Calculated properties

Mg<sub>3</sub>Pd<sub>12</sub>Cu [P4/mmm] by DFT (r2SCAN) → Pd-4d N(E<sub>F</sub>) per eV per Pd atom 1.08, Cu-3d N(E<sub>F</sub>) per eV per Cu atom 0.16